Computed values

* Cl–V pair (neutral atoms, isolated), lowest electronic state found, relative to the separated-atom limit: scalar-relativistic LDA (remark: not checked against measurements) pair potential V(r) at r = 1.1 Å 42.72 eV, pair potential V(r) at r = 1.2 Å 26.52 eV, pair potential V(r) at r = 1.3 Å 15.58 eV, pair potential V(r) at r = 1.4 Å 8.242 eV, pair potential V(r) at r = 1.5 Å 3.320 eV, pair potential V(r) at r = 1.6 Å 0.085 eV
* In–Pb pair (neutral atoms, isolated), lowest electronic state found, relative to the separated-atom limit: scalar-relativistic r2SCAN (remark: not checked against measurements; lacks spin-orbit coupling, which matters here) pair potential V(r) at r = 2 Å 3.691 eV, pair potential V(r) at r = 2.2 Å 0.551 eV, pair potential V(r) at r = 2.4 Å -1.117 eV, pair potential V(r) at r = 2.6 Å -1.837 eV
* Cl–Tc pair (neutral atoms, isolated), lowest electronic state found, relative to the separated-atom limit: scalar-relativistic Hartree-Fock (remark: not checked against measurements) pair potential V(r) at r = 1.2 Å 48.62 eV, pair potential V(r) at r = 1.3 Å 32.12 eV, pair potential V(r) at r = 1.4 Å 21.11 eV, pair potential V(r) at r = 1.5 Å 13.31 eV, pair potential V(r) at r = 1.6 Å 7.988 eV, pair potential V(r) at r = 1.8 Å 1.761 eV
* V–Kr pair (neutral atoms, isolated), lowest electronic state found, relative to the separated-atom limit: scalar-relativistic CCSD(T) (remark: not checked against measurements; less sure, as one determinant describes the pair poorly) pair potential V(r) at r = 1.5 Å 18.19 eV
* N–Pd pair (neutral atoms, isolated), lowest electronic state found, relative to the separated-atom limit: scalar-relativistic ωB97M-V (remark: not checked against measurements) pair potential V(r) at r = 1.6 Å -1.073 eV
* an isolated pair of neutral Kr and Pt atoms, lowest electronic state found, relative to the separate atoms: scalar-relativistic ωB97M-V (remark: not checked against measurements; lacks spin-orbit coupling, which matters here) pair potential V(r) at r = 1.1 Å 144.2 eV, pair potential V(r) at r = 1.2 Å 91.28 eV, pair potential V(r) at r = 1.3 Å 58.14 eV, pair potential V(r) at r = 1.4 Å 36.99 eV, pair potential V(r) at r = 1.5 Å 23.32 eV, pair potential V(r) at r = 1.6 Å 14.45 eV
* Fe–Os pair (neutral atoms, isolated), lowest electronic state found, relative to the separated-atom limit: scalar-relativistic MP2 (remark: not checked against measurements; lacks spin-orbit coupling, which matters here; far from CCSD(T), as second order isn't enough) pair potential V(r) at r = 1.3 Å 22.67 eV
* Li–Ca pair (neutral atoms, isolated), lowest electronic state found, relative to the separated-atom limit: scalar-relativistic LDA (remark: not checked against measurements) pair potential V(r) at r = 0.3 Å 668.9 eV, pair potential V(r) at r = 0.35 Å 467.9 eV, pair potential V(r) at r = 0.4 Å 335.8 eV, pair potential V(r) at r = 0.45 Å 247.5 eV, pair potential V(r) at r = 0.5 Å 187.5 eV, pair potential V(r) at r = 0.6 Å 116.5 eV
* Al–Fe pair (neutral atoms, isolated), lowest electronic state found, relative to the separated-atom limit: scalar-relativistic CCSD(T) (remark: not checked against measurements) pair potential V(r) at r = 1 Å 56.65 eV, pair potential V(r) at r = 1.4 Å 10.01 eV, pair potential V(r) at r = 1.5 Å 6.447 eV, pair potential V(r) at r = 1.6 Å 4.002 eV, pair potential V(r) at r = 2 Å -0.244 eV, pair potential V(r) at r = 2.2 Å -0.844 eV
* an isolated pair of neutral P and Ge atoms, lowest electronic state found, relative to the separate atoms: scalar-relativistic ωB97M-V (remark: not checked against measurements) pair potential V(r) at r = 0.2 Å 9092.5 eV, pair potential V(r) at r = 0.25 Å 5678.2 eV, pair potential V(r) at r = 0.3 Å 3681.5 eV, pair potential V(r) at r = 0.35 Å 2481.3 eV, pair potential V(r) at r = 0.4 Å 1743.1 eV, pair potential V(r) at r = 0.45 Å 1271.0 eV
* Sc–Mo pair (neutral atoms, isolated), lowest electronic state found, relative to the separated-atom limit: scalar-relativistic r2SCAN (remark: not checked against measurements) pair potential V(r) at r = 0.6 Å 875.4 eV, pair potential V(r) at r = 0.7 Å 521.0 eV, pair potential V(r) at r = 0.8 Å 305.2 eV, pair potential V(r) at r = 0.9 Å 181.2 eV, pair potential V(r) at r = 1 Å 111.0 eV, pair potential V(r) at r = 1.1 Å 68.59 eV
* Na–Si pair (neutral atoms, isolated), lowest electronic state found, relative to the separated-atom limit: scalar-relativistic r2SCAN (remark: not checked against measurements) pair potential V(r) at r = 0.35 Å 1023.9 eV, pair potential V(r) at r = 0.4 Å 740.0 eV, pair potential V(r) at r = 0.45 Å 557.5 eV, pair potential V(r) at r = 0.5 Å 436.6 eV, pair potential V(r) at r = 0.6 Å 273.5 eV, pair potential V(r) at r = 0.7 Å 159.0 eV